Simulation summary

## Sc6AsS3 in P21/m, (100) surface
r2SCAN results
specific surface energy: 1.1 J/m2

## cubic Rh6Sr5O18 in Im-3, (100) surface
r2SCAN results
remark: perhaps lowered by a distortion
specific surface energy: 0.9 J/m2

## tetragonal Ni4YGe2 in P4_2/mnm, (210) surface, non-spin-polarized
r2SCAN results
specific surface energy: 1.7 J/m2

## InV2O5 in Cmcm, (023) surface
r2SCAN results
specific surface energy: 0.8 J/m2

## orthorhombic VMnO4 in Cmcm, (111) surface
r2SCAN results
remark: may be polar
specific surface energy: 0.6 J/m2

## tetragonal ordered Hg0.75Zn0.25Se in I-42m, (001) surface
r²SCAN+rVV10 results
specific surface energy: 0.3 J/m2

## tetragonal In2AgY in I4/mmm, (314) surface
r2SCAN results
remark: perhaps lowered by a distortion
specific surface energy: 1.0 J/m2

## hexagonal GaNiHf in P-62m, (11-21) surface, non-spin-polarized
r2SCAN results
specific surface energy: 2.0 J/m2

## CaSiTeO6 in P312, (10-11) surface
r2SCAN results
remark: may be polar
specific surface energy: 1.2 J/m2

## orthorhombic WHoC2 in Pnma, (101) surface
r2SCAN results
specific surface energy: 2.0 J/m2

## SiSeS in P21/c, (100) surface
r²SCAN+rVV10 results
specific surface energy: 0.1 J/m2

## trigonal Zn2MgAs2 in P-3m1, (0001) surface
r²SCAN+rVV10 results
specific surface energy: 0.7 J/m2